hydroxylated monoclinic HfO2(-111), with 2.3 terminal OH and 2.3 bridging OH per nm², reaction O-H* + ZnCl2 → O-ZnCl* + HCl (first ligand exchange), 1.31 nm² cell by HSE06-D3(BJ)//r²SCAN+rVV10 (remark: r2SCAN+rVV10 missed its lab check on barriers) → Ea (from the adsorbed state) 2.38 eV, energy of the activated complex with the isolated reactants taken as zero -0.29 eV, backward activation energy from the adsorbed product complex 0.06 eV
non-crystalline Na2Si2O5, reaction Na-O + H2 → Na-H + H-O of one molecule with one Na-O bond, attack at Na in 5-fold O coordination, breaking a typical 2.24 Å bond to O, which has 1 Si and 3 Na nearest neighbors and bond angles of 86°, 116° and 120° with that bond by r²SCAN on r²SCAN+rVV10 geometries (remark: barely checked against measurements; a learned potential made the glass; other bonds change too; probably about 0.2 eV too low, to judge by coupled cluster on molecules; the search is unsure in glasses with a metal; the attacked bond doesn't fully break) → transition-state energy above the molecule's lowest state beside the bond 0.77 eV
hydroxylated α-cristobalite SiO2(101) (single silanols, 4.9 OH/nm²), reaction O-SiMe2(OMe)* + H2O → O-SiMe2(OH)* + MeOH (co-reactant's ligand exchange; following O-H* + SiMe2(OMe)2 → O-SiMe2(OMe)* + MeOH; the grafted Si is bonded to one O of the surface), in-plane supercell area of 1.63 nm² by RPBE//r²SCAN+rVV10 (remark: r2SCAN+rVV10 missed its lab check on barriers; a higher saddle may lie on the way) → Ea (from the adsorbed state) 1.62 eV, energy of the activated complex with the isolated reactants taken as zero 1.20 eV, backward activation energy from the adsorbed product complex 1.62 eV
amorphous La2Si2O7, reaction Si-O + HF → Si-F + H-O of one molecule with one Si-O bond, at one 1.61 Å bond picked as typical, with the attacked Si bonded to 4 O, and the leaving O to 1 Si and 3 La at angles of 94°, 96° and 145° to the bond by rev-vdW-DF2 on r²SCAN+rVV10 geometries (remark: barely checked against measurements; a learned potential made the glass; other bonds change too; probably about 0.2 eV too low, to judge by coupled cluster on molecules; the search is unsure in glasses with a metal; includes the molecule's move from another atom, where it may react more easily; the attacked bond doesn't fully break) → transition-state energy above the molecule's lowest state beside the bond 1.22 eV
+1.5% in-plane-strained GaN(10-10) with no spectator adsorbates, reaction H* + H* → H2(g) (recombinative desorption) at two bonded surface atoms (Ga-H and N-H), A = 1.35 nm² per surface cell by HSE06-D3(BJ)//r²SCAN+rVV10 (remark: r2SCAN+rVV10 missed its lab check on barriers) → forward reaction barrier, Ea,fwd 2.48 eV, backward barrier from the adsorbed products 0.67 eV
β-Si3N4(0001) with 6.0 NH2 and 6.0 NH per nm², etch step (*N)2(*NH)SiCl + HF(g) → (*N)(*NH)SiClF + *NH (HF breaking the Si-N back bond (to *N)), 1.50 nm² cell by HSE06-D3(BJ)//r²SCAN+rVV10 (remark: r2SCAN+rVV10 missed its lab check on barriers; a higher saddle may lie on the way; the saddle covers only a later part of the step) → energy barrier from the adsorbed reactants to the transition state 1.77 eV, transition-state energy minus the sum of the isolated reactant energies 1.02 eV
bare rutile SnO2(110), etch step *OH + *OH → *O + H2O(g) (H2O forming from OH and a neighbouring OH; once the site has reacted with 2 HF), 1.29 nm² cell by RPBE//r²SCAN+rVV10 (remark: not checked against measurements; sensitive to the slab's thickness; the initial surface may have a lower form) → kinetic barrier 2.06 eV, backward barrier from the surface-bound products 0.78 eV
clean In0.5Ga0.5As(110), reaction AsH3(g) → AsH2* + H* (dissociative adsorption; AsH2 goes to the Ga atom and H to the As atom) at two bonded surface atoms (bare Ga and bare As), 1.46 nm² cell by RPBE//r²SCAN+rVV10 (remark: r2SCAN+rVV10 missed its lab check on barriers; one random arrangement of the alloy) → activation barrier from the adsorbed state 1.10 eV, ΔE‡ measured from the infinitely separated reactants 1.05 eV, reverse barrier height Eb,rev 0.70 eV